Calculated properties

a substrate-free ZrO2 film with a thickness of 8 cation layers, cut parallel to the (011) plane of the polar Pca21 crystal (polar axis along c, under +3% biaxial strain, 1 OH⁻ adsorbed on the positive surface and 1 H⁺ on the negative surface per 40 Å² cell) was studied in r²SCAN+rVV10 (remark: not checked against measurements), where its energy of the equally strained crystal that it was cut from relative to the bulk monoclinic (P21/c) phase without strain equals 96.5 meV per cation. a substrate-free HfO2 film 5 cation layers thick, cut parallel to the (101) plane of the tetragonal P42/nmc crystal (clean surfaces, relaxed under symmetry constraints at biaxial strain ε = +3%, indices of the 3.6 × 3.6 × 5.2 Å bulk cell) was studied in r²SCAN+rVV10 (remark: not checked against measurements), where its energy of the equally strained crystal that it was cut from relative to the bulk monoclinic (P21/c) phase without strain equals 168.6 meV per cation. a substrate-free Hf0.5Zr0.5O2 film 8 cation layers thick, cut parallel to the (100) plane of the tetragonal P42/nmc crystal (Miller indices referred to a 3.6 × 3.6 × 5.2 Å cell, alternating Hf and Zr planes, under -3% biaxial strain, clean surfaces) was studied in HSE06 on r²SCAN+rVV10 geometries (remark: not checked against measurements), where its energy of the equally strained crystal that it was cut from relative to the bulk monoclinic (P21/c) phase without strain equals 145.5 meV per cation.